{"compound": "a-InGaO (In:Ga = 3:1)", "system": "metal with a share of the trapped electrons at an O vacancy (charge 0)", "method": "r2SCAN ΔSCF", "remark": "not checked against measurements; a learned potential made the glass; most sites may ionize in a larger cell; some sites aren't minima in HSE06; some sites include a lasting rearrangement of the glass", "In 3d XPS binding-energy shift from the element's average in the defect-free film (mean over the 14 sites 5-fold coordinated by O) [eV]": -0.32}
{"compound": "a-InGaZnO (In:Ga:Zn = 1:1:2)", "system": "In atom (with a share of the trapped electrons; neighbours O at 2.14, 2.20, 2.31 and 2.34 Å; nearest metal Zn at 2.75 Å; 1.69 Å from the defect) at an O vacancy with one H 4.3 Å away (charge -1; as H on metal; the missing O was bonded to 2 In and 2 Zn; the metals nearest to the vacant site are In at 1.7 Å, Zn at 1.9 Å, Zn at 2.0 Å, Zn at 2.6 Å and Zn at 3.3 Å)", "method": "HSE06 ΔSCF on r2SCAN geometries", "remark": "not checked against measurements; a learned potential made the glass; it may ionize in a larger cell; metals trap two of the electrons, and in HSE06 such forms are almost never as stable as charge +1; includes a lasting rearrangement of the glass; without the cell's charged background, about 0.2 eV higher per unit of positive charge", "core-electron binding energy shift ΔCEBE of In 3d from the In mean in the defect-free film [eV]": -0.27}
{"compound": "a-InGaZnO (In:Ga:Zn = 2:3:1)", "system": "In atom (with a share of the trapped electrons; neighbours O at 2.09, 2.13, 2.15 and 2.62 Å; nearest metal In at 2.88 Å; 3.48 Å from the defect) at interstitial H (charge -1; as a hydroxyl; nearest metals Ga at 2.5 Å, In at 2.6 Å, In at 2.7 Å, In at 3.0 Å and In at 3.2 Å)", "method": "r2SCAN ΔSCF", "remark": "not checked against measurements; a learned potential made the glass; it may ionize in a larger cell; metals trap two of the electrons, and in HSE06 such forms are almost never as stable as charge +1; without the cell's charged background, about 0.2 eV higher per unit of positive charge", "core-electron binding energy shift ΔCEBE of In 3d from the In mean in the defect-free film [eV]": -0.57}
{"compound": "a-InGaZnO (In:Ga:Zn = 3:2:1)", "system": "random atom, defect-free", "method": "r2SCAN ΔSCF", "remark": "not checked against measurements; a learned potential made the glass", "mean In 3d core-level binding-energy shift over 16 sites (relative to the In mean in the defect-free film) [eV]": 0.05, "In 3d BE shift vs. the defect-free film's In mean (lowest of 16 sites) [eV]": -0.51, "highest of 16 site-resolved indium 3d binding-energy shifts, with the indium mean in the defect-free film taken as zero [eV]": 0.47, "1-standard-deviation spread of the In 3d XPS chemical shift over 16 sites [eV]": 0.24, "In 3d XPS binding-energy shift from the element's average in the defect-free film (mean over the 7 sites 5-fold coordinated by O) [eV]": 0.17, "In 3d XPS binding-energy shift from the element's average in the defect-free film (mean over the 8 sites 6-fold coordinated by O) [eV]": -0.08}
{"compound": "a-InGaO (In:Ga = 1:5)", "system": "metal atom (of those within 4 Å) whose 1s level changes most at an O vacancy (charge +2)", "method": "LAK ΔSCF on r2SCAN geometries", "remark": "not checked against measurements; a learned potential made the glass; without the cell's charged background, about 0.2 eV higher per unit of positive charge; some sites aren't minima in HSE06; most sites include a lasting rearrangement of the glass", "In 3d XPS binding-energy shift from the element's average in the defect-free film (mean over 6 In-occupied sites) [eV]": 0.42, "ΔEB(In 3d) relative to the In average in the defect-free film (minimum of 6 In sites) [eV]": 0.13, "highest In 3d core-level shift among 6 In sites, relative to the mean In 3d binding energy of the defect-free film [eV]": 0.64}
{"compound": "a-InZnO (In:Zn = 1:2)", "system": "In atom (with a share of the trapped electrons; neighbours O at 2.11, 2.21 and 2.22 Å; nearest metal Zn at 2.61 Å; 2.76 Å from the defect) at interstitial H (charge -1; as a hydroxyl; nearest metals In at 2.5 Å, In at 2.6 Å, In at 2.8 Å, In at 2.9 Å and In at 3.3 Å)", "method": "LAK ΔSCF on r2SCAN geometries", "remark": "not checked against measurements; a learned potential made the glass; metals trap two of the electrons, and in HSE06 such forms are almost never as stable as charge +1; includes a lasting rearrangement of the glass; without the cell's charged background, about 0.2 eV higher per unit of positive charge", "core-electron binding energy shift ΔCEBE of In 3d from the In mean in the defect-free film [eV]": -0.03}
{"compound": "a-InGaZnO (In:Ga:Zn = 3:1:1)", "system": "In atom (with a share of the trapped electrons; neighbours O at 2.16, 2.18, 2.31 and 2.57 Å; nearest metal Zn at 2.68 Å; 2.62 Å from the defect) at an O vacancy holding one H (charge -1; as H on metal; the missing O was bonded to 2 In and 2 Zn; nearest metals Zn at 1.8 Å, Zn at 1.9 Å, In at 2.1 Å, In at 2.6 Å and Zn at 3.7 Å)", "method": "HSE06 ΔSCF on r2SCAN geometries", "remark": "not checked against measurements; a learned potential made the glass; it may ionize in a larger cell; metals trap two of the electrons, and in HSE06 such forms are almost never as stable as charge +1; without the cell's charged background, about 0.2 eV higher per unit of positive charge", "core-electron binding energy shift ΔCEBE of In 3d from the In mean in the defect-free film [eV]": -0.80}
{"compound": "amorphous HfO2 on amorphous In2O3", "system": "In atom (bonded to 5 O at 2.08 to 2.31 Å and 1 S at 2.69 Å; bonded to the added S; 1.1 Å into the amorphous HfO2 from the interface) at an O vacancy with added S (charge +2; 2.6 Å into the amorphous HfO2 from the interface) in a stack", "method": "r2SCAN ΔSCF on HSE06 geometries", "remark": "atoms' shifts narrowly missed their lab check; one small model of the interface; includes a wider rearrangement of the stack; includes this model's interface dipole", "In 3d binding energy shift relative to the average inside the defect-free amorphous In2O3 [eV]": 0.09}
{"compound": "Al2O3 (amorphous) on In2O3(001) (bixbyite)", "system": "In atom (bonded to 5 O at 2.10 to 2.39 Å; 2.5 Å from the defect's centre; 1.1 Å into the bixbyite In2O3 from the interface) at an O vacancy (charge +2; 0.1 Å into the amorphous Al2O3 from the interface) in a stack", "method": "r2SCAN ΔSCF on HSE06 geometries", "remark": "atoms' shifts narrowly missed their lab check; one small model of the interface; includes a wider rearrangement of the stack; a final state kept from drawing electrons into an empty level", "core-level In 3d binding-energy shift (relative to the mean line inside the bixbyite In2O3 without the defect) [eV]": 1.55}
{"compound": "a-InGaZnO (In:Ga:Zn = 2:1:1)", "system": "In atom (neighbours O at 2.14, 2.15, 2.26 and 2.32 Å; H at 1.73 Å; nearest metal Zn at 3.08 Å; 1.73 Å from the defect) at an O vacancy with one H 2.9 Å away (charge -1; as H on metal; the missing O was bonded to 2 In, 1 Ga and 1 Zn; the metals nearest to the vacant site are Ga at 1.6 Å, In at 1.9 Å, Zn at 2.3 Å, In at 2.3 Å and Zn at 3.0 Å)", "method": "r2SCAN ΔSCF", "remark": "not checked against measurements; a learned potential made the glass; it may ionize in a larger cell; metals trap two of the electrons, and in HSE06 such forms are almost never as stable as charge +1; without the cell's charged background, about 0.2 eV higher per unit of positive charge", "core-electron binding energy shift ΔCEBE of In 3d from the In mean in the defect-free film [eV]": -0.18}
{"compound": "a-InGaZnO (In:Ga:Zn = 10:1:1)", "system": "In atom (with a share of the trapped electrons; neighbours O at 2.08, 2.17 and 2.19 Å; nearest metal In at 2.93 Å; 2.66 Å from the defect) at interstitial H (charge -1; as a hydroxyl; nearest metals In at 2.6 Å, In at 2.6 Å, In at 2.7 Å, In at 2.8 Å and In at 3.1 Å)", "method": "HSE06 ΔSCF on r2SCAN geometries", "remark": "not checked against measurements; a learned potential made the glass; it may ionize in a larger cell; metals trap two of the electrons, and in HSE06 such forms are almost never as stable as charge +1; without the cell's charged background, about 0.2 eV higher per unit of positive charge", "core-electron binding energy shift ΔCEBE of In 3d from the In mean in the defect-free film [eV]": -0.15}
{"compound": "a-InGaZnO (In:Ga:Zn = 2:1:2)", "system": "In atom (with a share of the trapped electrons; neighbours O at 2.11, 2.17, 2.22 and 2.31 Å; nearest metal In at 2.84 Å; 2.1 Å from the defect) at an O vacancy with one H 2.9 Å away (charge -1; as H on metal; the missing O was bonded to 2 Ga and 1 Zn; the metals nearest to the vacant site are In at 2.1 Å, In at 2.1 Å, Zn at 2.2 Å, Zn at 3.3 Å and Ga at 3.4 Å)", "method": "HSE06 ΔSCF on r2SCAN geometries", "remark": "not checked against measurements; a learned potential made the glass; it may ionize in a larger cell; metals trap two of the electrons, and in HSE06 such forms are almost never as stable as charge +1; includes a lasting rearrangement of the glass; without the cell's charged background, about 0.2 eV higher per unit of positive charge", "core-electron binding energy shift ΔCEBE of In 3d from the In mean in the defect-free film [eV]": -0.34}